DFT results

## amorphous indium-zinc oxide (1:5 In:Zn), O atom (bonded to 4 Zn; 3.19 Å from the defect) at interstitial H (charge -1; as a hydroxyl; nearest metals Zn at 2.4 Å, Zn at 2.6 Å, Zn at 2.7 Å, Zn at 2.9 Å and Zn at 3.0 Å)
HSE06 on r²SCAN geometries results
remark: such values missed their lab check; a learned potential made the glass; it may ionize in a larger cell; metals trap two of the electrons, and in HSE06 such forms are almost never as stable as charge +1
quadrupole coupling C_Q of ¹⁷O: 1.84 MHz

## amorphous indium-zinc oxide (1:1 In:Zn), O atom (bonded to 1 In and 3 Zn; 1.83 Å from the defect) at interstitial H (charge +1; as a hydroxyl; nearest metals Zn at 2.5 Å, Zn at 2.6 Å, Zn at 2.6 Å, In at 2.6 Å and In at 2.8 Å)
HSE06 on r²SCAN geometries results
remark: such values missed their lab check; a learned potential made the glass
quadrupole coupling C_Q of ¹⁷O: -3.26 MHz

## amorphous indium-gallium oxide (1:5 In:Ga), O atom (bonded to 3 Ga; 3.23 Å from the defect) at an O vacancy (charge +2; the missing O was bonded to 1 In and 2 Ga; nearest metals Ga at 2.1 Å, In at 2.3 Å, Ga at 3.1 Å, Ga at 3.5 Å and In at 3.6 Å)
DFT (r2SCAN) results
remark: such values missed their lab check; a learned potential made the glass
quadrupole coupling C_Q of ¹⁷O: 5.09 MHz
field-gradient asymmetry η: 0.35

## amorphous indium-gallium oxide (1:2 In:Ga), O atom (bonded to 3 In and 1 Ga; 3.55 Å from the defect) at interstitial H (charge +1; as a hydroxyl; nearest metals Ga at 2.3 Å, In at 2.7 Å, Ga at 3.1 Å, In at 3.3 Å and Ga at 3.3 Å)
LAK on r²SCAN geometries results
remark: such values missed their lab check; a learned potential made the glass
quadrupole coupling C_Q of ¹⁷O: -2.78 MHz

## amorphous InGaZnO4 of low density (4.75 g/cm³), O atom (bonded to 2 In, 1 Ga and 1 Zn; 2.43 Å from the defect) at an O vacancy (charge +2; the missing O was bonded to 1 In, 1 Ga and 2 Zn; nearest metals Zn at 1.9 Å, Ga at 2.2 Å, In at 2.6 Å, Zn at 2.7 Å and Zn at 3.0 Å)
LAK on r²SCAN geometries results
remark: such values missed their lab check; a learned potential made the glass; includes a lasting rearrangement of the glass
quadrupole coupling C_Q of ¹⁷O: -1.01 MHz

## amorphous In-Ga-Zn oxide (In:Ga:Zn = 3:2:1), O atom (bonded to 2 In and 2 Ga; 3.52 Å from the defect) at interstitial H (charge -1; as a hydroxyl; nearest metals Ga at 2.6 Å, In at 2.7 Å, In at 2.8 Å, In at 3.0 Å and In at 3.4 Å)
DFT (r2SCAN) results
remark: such values missed their lab check; a learned potential made the glass; it may ionize in a larger cell; metals trap two of the electrons, and in HSE06 such forms are almost never as stable as charge +1
quadrupole coupling C_Q of ¹⁷O: -2.29 MHz
field-gradient asymmetry η: 0.54

## amorphous oxide with a metal composition of In:Ga:Zn = 2:1:1, O atom (neighbours Zn at 1.93 Å (which has 4 O), In at 2.14 Å (5 O), In at 2.16 Å (6 O), In at 2.47 Å (5 O); 2.23 Å from the defect) at an O vacancy holding one H (charge -1; as H on metal; the missing O was bonded to 3 In and 1 Zn; nearest metals In at 1.8 Å, In at 2.1 Å, Zn at 2.2 Å, In at 2.3 Å and Ga at 3.2 Å)
LAK on r²SCAN geometries results
remark: such values missed their lab check; a learned potential made the glass; it may ionize in a larger cell; metals trap two of the electrons, and in HSE06 such forms are almost never as stable as charge +1
quadrupole coupling C_Q of ¹⁷O: -3.29 MHz
field-gradient asymmetry η: 0.77

## amorphous Ga-Zn oxide (Ga:Zn = 1:1), O atom (bonded to 2 Ga and 2 Zn; 3.33 Å from the defect) at an O vacancy holding two H (charge +2; as one H on metal and a hydroxyl; the missing O was bonded to 2 Ga and 1 Zn; nearest metals Ga at 1.9 Å, Ga at 1.9 Å, Ga at 3.5 Å, Zn at 3.8 Å and Ga at 3.8 Å)
HSE06 on r²SCAN geometries results
remark: such values missed their lab check; a learned potential made the glass; includes a lasting rearrangement of the glass
quadrupole coupling C_Q of ¹⁷O: -4.05 MHz

## amorphous oxide with a metal composition of In:Ga:Zn = 1:4:1, O atom (of a hydroxyl; neighbours Ga at 1.93 Å (which has 4 O), Zn at 1.95 Å (4 O); H at 0.981 Å; 0.98 Å from the defect) at an O vacancy holding two H (charge +2; as one H on metal and a hydroxyl; the missing O was bonded to 2 Ga and 1 Zn; nearest metals Ga at 1.9 Å, Ga at 2.2 Å, Zn at 2.6 Å, Ga at 3.0 Å and Ga at 3.6 Å)
HSE06 on r²SCAN geometries results
remark: such values missed their lab check; a learned potential made the glass; the sign means little, as η is near 1
quadrupole coupling C_Q of ¹⁷O: 5.75 MHz
field-gradient asymmetry η: 0.93

## amorphous oxide with a metal composition of In:Ga:Zn = 1:2:1, O atom (bonded to 3 In at 2.07 to 2.20 Å), defect-free, quenched sample 5
DFT (r2SCAN) results
remark: such values missed their lab check; a learned potential made the glass
quadrupole coupling C_Q of ¹⁷O: 4.59 MHz
field-gradient asymmetry η: 0.85

## amorphous indium-gallium oxide (2:1 In:Ga), O atom (bonded to 3 In; 3.30 Å from the defect) at an O vacancy holding one H (charge -1; as H on metal; the missing O was bonded to 4 In; nearest metals In at 2.0 Å, In at 2.2 Å, In at 2.4 Å, In at 2.6 Å and Ga at 3.4 Å)
HSE06 on r²SCAN geometries results
remark: such values missed their lab check; a learned potential made the glass; it may ionize in a larger cell; metals trap two of the electrons, and in HSE06 such forms are almost never as stable as charge +1; includes a lasting rearrangement of the glass
quadrupole coupling C_Q of ¹⁷O: 5.73 MHz

## amorphous gallium-zinc oxide (2:1 Ga:Zn), O atom (bonded to 2 Ga and 1 Zn; 3.99 Å from the defect) at an O vacancy with one H 3.5 Å away (charge -1; as H on metal; the missing O was bonded to 2 Ga and 1 Zn; the metals nearest to the vacant site are Ga at 1.3 Å, Ga at 1.8 Å, Zn at 2.1 Å, Ga at 3.2 Å and Ga at 3.5 Å)
LAK on r²SCAN geometries results
remark: such values missed their lab check; a learned potential made the glass; metals trap two of the electrons
quadrupole coupling C_Q of ¹⁷O: 4.70 MHz

## amorphous oxide with a metal composition of In:Ga:Zn = 2:3:1, O atom (bonded to 2 In and 1 Zn; 3.97 Å from the defect) at an O vacancy holding two H (charge +2; as one H on metal and a hydroxyl; the missing O was bonded to 1 In and 2 Ga; nearest metals Ga at 1.9 Å, In at 1.9 Å, Ga at 3.1 Å, Ga at 3.2 Å and Ga at 3.6 Å)
HSE06 on r²SCAN geometries results
remark: such values missed their lab check; a learned potential made the glass; includes a lasting rearrangement of the glass
quadrupole coupling C_Q of ¹⁷O: 5.19 MHz

## amorphous In-Zn oxide (In:Zn = 1:3), O atom (bonded to 2 In and 2 Zn; 3.81 Å from the defect) at interstitial H (charge +1; as a hydroxyl; nearest metals Zn at 2.4 Å, Zn at 2.4 Å, Zn at 2.6 Å, In at 2.6 Å and In at 2.9 Å)
DFT (r2SCAN) results
remark: such values missed their lab check; a learned potential made the glass; the sign means little, as η is near 1
quadrupole coupling C_Q of ¹⁷O: -1.88 MHz
field-gradient asymmetry η: 0.97

## amorphous indium-zinc oxide (2:1 In:Zn), O atom (bonded to 2 In and 2 Zn; 3.20 Å from the defect) at an O vacancy (charge 0; the missing O was bonded to 4 In; nearest metals In at 1.7 Å, In at 2.4 Å, In at 2.5 Å, In at 2.8 Å and Zn at 3.7 Å)
HSE06 on r²SCAN geometries results
remark: such values missed their lab check; a learned potential made the glass; includes a lasting rearrangement of the glass; the sign means little, as η is near 1
quadrupole coupling C_Q of ¹⁷O: -1.33 MHz

## amorphous In-Ga oxide (In:Ga = 3:1), O atom (bonded to 3 In and 1 Ga; 2.70 Å from the defect) at an O vacancy with one H 2.3 Å away (charge -1; as H on metal; the missing O was bonded to 4 In; the metals nearest to the vacant site are Ga at 1.6 Å, In at 2.2 Å, In at 2.3 Å, In at 2.6 Å and In at 3.7 Å)
DFT (r2SCAN) results
remark: such values missed their lab check; a learned potential made the glass; it may ionize in a larger cell; metals trap two of the electrons, and in HSE06 such forms are almost never as stable as charge +1
quadrupole coupling C_Q of ¹⁷O: 3.57 MHz
field-gradient asymmetry η: 0.67

## amorphous gallium-zinc oxide (5:1 Ga:Zn), O atom (bonded to 3 Ga; 3.35 Å from the defect) at interstitial H (charge -1; as a hydroxyl; nearest metals Ga at 2.3 Å, Ga at 2.3 Å, Zn at 3.0 Å, Ga at 3.0 Å and Ga at 3.1 Å)
HSE06 on r²SCAN geometries results
remark: such values missed their lab check; a learned potential made the glass; the structure isn't a minimum in HSE06; metals trap two of the electrons
quadrupole coupling C_Q of ¹⁷O: 5.21 MHz

## amorphous oxide with a metal composition of In:Ga:Zn = 2:1:3, O atom (bonded to 1 In and 2 Zn; 3.35 Å from the defect) at an O vacancy (charge 0; the missing O was bonded to 3 In; nearest metals In at 1.9 Å, In at 2.0 Å, In at 2.6 Å, Ga at 2.7 Å and Ga at 3.2 Å)
HSE06 on r²SCAN geometries results
remark: such values missed their lab check; a learned potential made the glass
quadrupole coupling C_Q of ¹⁷O: 4.12 MHz

## amorphous indium-zinc oxide (5:1 In:Zn), O atom (bonded to 3 In; 2.39 Å from the defect) at interstitial H (charge -1; as H on metal; nearest metals Zn at 1.7 Å, In at 1.9 Å, In at 2.3 Å, In at 3.1 Å and In at 3.4 Å)
DFT (r2SCAN) results
remark: such values missed their lab check; a learned potential made the glass; usually not the lowest form at this charge
quadrupole coupling C_Q of ¹⁷O: 3.94 MHz
field-gradient asymmetry η: 0.48

## amorphous oxide with a metal composition of In:Ga:Zn = 3:1:1, O atom (bonded to 2 In and 1 Zn; to 3 In and 1 Zn without the defect; 1.45 Å from the defect) at interstitial H (charge +1; as a hydroxyl; nearest metals In at 2.5 Å, Ga at 2.6 Å, Zn at 2.6 Å, In at 2.6 Å and In at 2.7 Å)
DFT (r2SCAN) results
remark: such values missed their lab check; a learned potential made the glass
quadrupole coupling C_Q of ¹⁷O: 3.19 MHz
field-gradient asymmetry η: 0.78

## amorphous gallium-zinc oxide (1:5 Ga:Zn), O atom (bonded to 2 Ga and 1 Zn; 3.20 Å from the defect) at an O vacancy holding two H (charge +2; as one H on metal and a hydroxyl; the missing O was bonded to 4 Zn; nearest metals Zn at 1.9 Å, Zn at 2.0 Å, Zn at 2.4 Å, Zn at 2.7 Å and Zn at 3.5 Å)
LAK on r²SCAN geometries results
remark: such values missed their lab check; a learned potential made the glass
quadrupole coupling C_Q of ¹⁷O: 4.10 MHz

## amorphous oxide with a metal composition of In:Ga:Zn = 1:3:6, O atom (bonded to 1 In and 2 Ga at 1.83 to 2.10 Å), defect-free, quenched sample 5
HSE06 on r²SCAN geometries results
remark: such values missed their lab check; a learned potential made the glass
quadrupole coupling C_Q of ¹⁷O: 5.34 MHz

## In2O3 with an amorphous structure, O atom (bonded to 3 In; 3.58 Å from the defect) at an O vacancy holding two H (charge 0; as two H on metals; the missing O was bonded to 3 In; nearest metals In at 2.2 Å, In at 2.3 Å, In at 2.4 Å, In at 3.2 Å and In at 3.2 Å)
DFT (r2SCAN) results
remark: such values missed their lab check; a learned potential made the glass
quadrupole coupling C_Q of ¹⁷O: 4.70 MHz
field-gradient asymmetry η: 0.36

## amorphous oxide with a metal composition of In:Ga:Zn = 2:1:2, O atom (bonded to 3 In and 1 Ga; 3.29 Å from the defect) at an O vacancy (charge +2; the missing O was bonded to 2 In and 1 Zn; nearest metals In at 1.7 Å, In at 2.4 Å, Zn at 2.8 Å, Ga at 3.1 Å and Zn at 3.5 Å)
LAK on r²SCAN geometries results
remark: such values missed their lab check; a learned potential made the glass
quadrupole coupling C_Q of ¹⁷O: 0.88 MHz